PBEsol run on θ-Al2O3, V(Al)-mediated Be(Al) diffusion, path: the lowest for long-range travel along one line, charge -4 (remark: the pair may not be bound; a rival form or path lies close; not checked against measurements) finished: volume of migration, defined as +∂E_m/∂p = 4.0 Å^3, ∂E_m/∂ε_biax in the (001) plane, tensile strain positive = -209 meV/%, strain derivative of the migration barrier for uniaxial stress along [100] (tensile strain positive) = 69 meV/%
PBEsol run on rhombohedral LaAlO3 (R-3c), Sb diffusing interstitially, path: the lowest for long-range travel, charge +3 (remark: rough, as the host's stress is far from linear; a rival form or path lies close; an unconfirmed saddle; not checked against measurements) finished: volume of migration, defined as +∂E_m/∂p = 5.3 Å^3, ∂E_m/∂ε_biax in the (001) plane, tensile strain positive = -98 meV/%, minimum strain derivative of the migration barrier over orientations, uniaxial stress along [100] (tensile strain positive) = -73 meV/%, highest change in migration barrier per unit tensile strain over all orientations, uniaxial stress along [100] = 77 meV/%